PET-OMat-S (machine-learned potential) run on MnPtNi4 in P2/m finished: Hill shear modulus = 88.27 GPa, VRH Young's modulus = 224.5 GPa, Poisson's ratio from the Hill-averaged bulk and shear moduli = 0.272, polycrystalline longitudinal elastic wave velocity vl = 5.025 km/s, shear sound speed (polycrystalline) = 2.814 km/s, ΘD (elastic) = 406.9 K
PET-OMat-S (machine-learned potential) run on Ga2AlPAs2 in Imm2 finished: Hill shear modulus = 41.28 GPa, VRH Young's modulus = 102.7 GPa, Poisson's ratio from the Hill-averaged bulk and shear moduli = 0.244, estimated Vickers hardness (empirical correlation) = 6.234 GPa, polycrystalline longitudinal elastic wave velocity vl = 5.365 km/s, shear sound speed (polycrystalline) = 3.123 km/s
MEAM (force field) run on TiNi2Al5 in I4/mmm (remark: doubtful: it relaxed to a cell whose proportions differ from the given one's by over 8%) finished: Hill shear modulus = 65.17 GPa, VRH Young's modulus = 168.8 GPa, elastic modulus C11 = 237.4 GPa, elastic modulus C12 = 59.44 GPa, elastic modulus C13 = 114.8 GPa, elastic modulus C33 = 182.2 GPa
SevenNet-0 (machine-learned potential) run on AcCuF6 in R-3m finished: Hill shear modulus = 27.33 GPa, VRH Young's modulus = 75.16 GPa, elastic modulus C11 = 145.5 GPa, elastic modulus C12 = 78.84 GPa, elastic modulus C13 = 71.80 GPa, elastic modulus C33 = 167.4 GPa
PET-MAD-S 1.6 (machine-learned potential) run on CuAuSn in F-43m finished: Hill shear modulus = 17.63 GPa, VRH Young's modulus = 49.75 GPa, elastic modulus C11 = 115.7 GPa, elastic modulus C12 = 82.21 GPa, elastic modulus C44 = 18.26 GPa, Poisson's ratio from the Hill-averaged bulk and shear moduli = 0.411
PET-OMat-S (machine-learned potential) run on In5Sb2PS3 in Pmm2 finished: Hill shear modulus = 13.09 GPa, VRH Young's modulus = 33.86 GPa, highest zone-center phonon frequency of the computed cell = 348.1 cm⁻¹, mixing enthalpy with respect to Pmm2 In5Sb3S3 and Pmm2 In5P3S3 = 14.12 meV per atom, Poisson's ratio from the Hill-averaged bulk and shear moduli = 0.293, polycrystalline longitudinal elastic wave velocity vl = 3.200 km/s
PET-OMat-S (machine-learned potential) run on Mo2PtPd6 in C2/m finished: Hill shear modulus = 80.73 GPa, VRH Young's modulus = 212.8 GPa, Poisson's ratio from the Hill-averaged bulk and shear moduli = 0.318, polycrystalline longitudinal elastic wave velocity vl = 4.936 km/s, shear sound speed (polycrystalline) = 2.551 km/s, ΘD (elastic) = 342.9 K
PET-OMAD-S (machine-learned potential) run on Ti2GaGe3 in Amm2 finished: Hill shear modulus = 76.52 GPa, VRH Young's modulus = 187.4 GPa, Poisson's ratio from the Hill-averaged bulk and shear moduli = 0.225, polycrystalline longitudinal elastic wave velocity vl = 5.615 km/s, shear sound speed (polycrystalline) = 3.347 km/s, ΘD (elastic) = 442.1 K
PET-OMAD-S (machine-learned potential) run on Mg2HfGa5 in I4/mmm finished: Hill shear modulus = 32.94 GPa, VRH Young's modulus = 85.11 GPa, elastic modulus C11 = 116.8 GPa, elastic modulus C12 = 46.63 GPa, elastic modulus C13 = 36.76 GPa, elastic modulus C33 = 140.1 GPa
SevenNet-0 (machine-learned potential) run on Sc3Al5Ir4Co2Ni2 in Pm finished: Hill shear modulus = 36.26 GPa, VRH Young's modulus = 102.5 GPa, highest zone-center phonon frequency of the computed cell = 322.6 cm⁻¹, Poisson's ratio from the Hill-averaged bulk and shear moduli = 0.414, polycrystalline longitudinal elastic wave velocity vl = 5.128 km/s, shear sound speed (polycrystalline) = 1.968 km/s
PET-OMat-S (machine-learned potential) run on CdSnAsSb in R3m finished: Hill shear modulus = 14.60 GPa, VRH Young's modulus = 38.71 GPa, elastic modulus C11 = 70.40 GPa, elastic modulus C12 = 32.35 GPa, elastic modulus C13 = 17.83 GPa, elastic modulus C33 = 59.73 GPa
PET-OMat-S (machine-learned potential) run on CeNiAl3Si in Cm finished: Hill shear modulus = 61.55 GPa, VRH Young's modulus = 150.6 GPa, highest zone-center phonon frequency of the computed cell = 409.1 cm⁻¹, mixing enthalpy with respect to Cmcm CeNiAl4 and Cmcm CeNiSi4 = -29.66 meV per atom, Poisson's ratio from the Hill-averaged bulk and shear moduli = 0.224, polycrystalline longitudinal elastic wave velocity vl = 5.896 km/s